Simulation summary

LDA run on tetragonal Ba2Cu2MnO2Se2 [I4/mmm] finished: computed band gap = 0.0 eV
LAK run on tetragonal CaCuMnGe2 [I-4m2] finished: computed band gap = 0.0 eV
HSE06 run on monoclinic Ag2BiAsO6 [C2] (remark: doubtful: it includes the strain energy of another functional's geometry) finished: energy of mixing from AgAsO3 and AgBiO3 in the C2/m structure = 17.46 meV/atom
SevenNet-0 (machine-learned potential) run on rhombohedral In3GaO6 [R3] finished: volume = 12 Å³ per atom
PET-OMat-S (machine-learned potential) run on cubic Cu3GeN [Pm-3m] finished: lowest optical phonon at the zone centre (negative if imaginary) = -69.24 cm⁻¹
HSE06 run on tetragonal RbLiWO4 [I-4] finished: computed band gap = 6.5 eV
PET-MAD-S 1.6+D3(BJ) (machine-learned potential) run on trigonal K3HCl2 [P-3m1] finished: elastic constant C44 = 15.89 GPa, Poisson's ratio (Hill average) = 0.242, longitudinal speed of sound in a polycrystal = 4.116 km/s, transverse speed of sound in a polycrystal = 2.400 km/s, elastic Debye temperature = 261.8 K
PBEsol+DMFT run on trigonal RbScMnCl6 [P312] finished: largest lasting moment of a d shell in the paramagnet = 4.874 μB, largest instantaneous moment of a d shell = 4.886 μB